When an Ag3NSeO3(11-20) slab (R3c, #161) is calculated with r2SCAN meta-GGA, the surface energy γ is 0.48 J/m^2. When SnBi2Se4 (R-3m, #166) is calculated with HSE06 with spin-orbit coupling, the topological energy gap from the HSE06 hybrid functional is 0.00 eV. When SnCdCu2Te3Se (Cm, #8) is calculated with Boltzmann equation in r2SCAN+rVV10, the coherence fraction κC/(κP + κC) at room temperature from r2SCAN BTE calculations is 2.12 %, the lattice thermal conductivity anisotropy ratio κ_max/κ_min at room temperature (BTE, r2SCAN) is 1.22, the lattice thermal conductivity along the least conductive direction at room temperature (BTE, r2SCAN) is 3.71 W/mK, the mean fractional phonon linewidth ⟨Γ/ω⟩ at room temperature from vdW-corrected r²SCAN is 2.3 % and the average lattice thermal conductivity at room temperature from the Boltzmann transport equation with r2SCAN is 4.22 W/mK. When ordered Mg0.75Hg0.25Se (I-42m, #121) is calculated with r2SCAN+rVV10, the average volume per atom is 26.7 Å^3/atom. When InBa3O (Pm-3m, #221) is calculated with r2SCAN meta-GGA, the formation enthalpy is -1.40 eV atom⁻¹. We ran HSE06 hybrid DFT on SrB2O4 (Pbcn, #60) and found that its aa component of the lattice thermal conductivity tensor at room temperature (phonon Boltzmann equation, DFT-HSE06) is 2.31 W/mK, its lattice contribution to the thermal conductivity along b at room temperature (Boltzmann transport, HSE06 hybrid functional) is 9.56 W/mK, its HSE06 lattice thermal conductivity κ_lat in the c direction at room temperature from the phonon Boltzmann equation is 2.16 W/mK, its thermal-conductivity-weighted median phonon mean free path at room temperature from HSE06 BTE calculations is 7.0 nm, its average lattice thermal conductivity without isotope scattering at room temperature from the Boltzmann transport equation using HSE06 is 4.97 W/mK and its proportion of heat-carrying phonon scattering due to 4-phonon interactions at room temperature (Peierls-Boltzmann equation, HSE06 hybrid functional) is 21.2 %. We ran r2SCAN+rVV10 on MgB2O4 (C2/c) and found that its formation enthalpy is -2.78 eV atom⁻¹. We ran r2SCAN meta-GGA on 10H-SiC (P3m1, #156) and found that its lattice thermal conductivity along the most conductive direction at room temperature (BTE, r2SCAN) is 386.00 W/mK. We ran r2SCAN with independent particles and HSE06's gap, at 589 nm on TaCsSBr4 (C2, #5) and found that its refractive-index anisotropy Δn at 589 nm (when below the direct energy gap) is 0.089 and its refractive index at 589 nm (for photon energies below the direct gap) is 2.08. We ran r2SCAN meta-GGA on Sn3InY2 (Amm2, #38) and found that its rigidity modulus is 37 GPa and its E is 93 GPa. When RuBa3O6 (P21/c, #14) is calculated with r2SCAN meta-GGA, the average volume per atom is 16.7 Å^3/atom. We ran r2SCAN+rVV10 on the (101) surface of SnBr2 (Pnma) and found that its surface energy γ is 0.16 J/m^2. When BaCdS2 (Pnma) is calculated with r2SCAN meta-GGA, the lattice thermal conductivity along the most conductive direction at room temperature (BTE, r2SCAN) is 1.65 W/mK and the r2SCAN isotope effect P = (κ_pure − κ_nat)/κ_nat on the lattice thermal conductivity at room temperature is 0.7 %. We ran r2SCAN meta-GGA on an In6PtK(111) slab (P4/mmm, #123) and found that its work function is 3.44 eV. We ran r2SCAN meta-GGA on Ga3Co4Ti (I4/mmm, #139) and found that its average volume per atom is 12.0 Å^3/atom. We ran r2SCAN meta-GGA on the (310) surface of Zr4MoN4 (I4/m) and found that its work function is 2.63 eV.